Computed values

Calculations on rhombohedral Sc8C4N (R-3m) with r2SCAN yield a highest magnetic moment on any atom of 0.05 μ_B, a J_s of 0.06 T and an absolute spin polarisation at the Fermi level of 51 %.
With PBEsol, we obtain for orthorhombic Zr3ZnN (010) (Cmcm) an E_surf of 1.80 J m-2.
With r2SCAN+rVV10, we obtain for trigonal Fe5Ge (01-11) (P-3m1) an E_surf of 2.49 J m-2.
Calculations on TiMoAl6 (P4/mmm) with r2SCAN yield a theoretical density of 4.19 g/cm3, an E_hull (compound itself excluded from the hull) of -1 meV/atom, a cohesive energy of the solid of 4.38 eV per atom and a density of states at the Fermi level of 0.22 per eV per atom.
With HSE06, we obtain for tetragonal neodymium orthoarsenate (I41/a) (remark: 4f levels left out) a calculated E_g (direct) of 6.21 eV.
Calculations on tetragonal MgGa2GeN4 (110) (I-42m) with band alignment in G0W0 (on r2SCAN's bands) (remark: from the mean of two faces 0.9 eV apart) yield a G0W0 ionization potential of the most stable surface of 7.06 eV and a G0W0 electron affinity of 3.26 eV.
With G₀W₀@r2SCAN (with r2SCAN's spin-orbit coupling added), we obtain for orthorhombic caesium triiodide (Pnma) a calculated smallest direct gap from G0W0 with spin-orbit coupling of 3.40 eV and a calculated G0W0+SOC direct–fundamental gap difference of 0.00 eV.
Calculations on tetragonal LuAg2 (I4/mmm) with r2SCAN yield a theoretical density of 10.78 g/cm3, an E_hull (compound itself excluded from the hull) of -53 meV/atom, a cohesive energy of the solid of 3.67 eV per atom and a density of states at the Fermi level of 0.32 per eV per atom.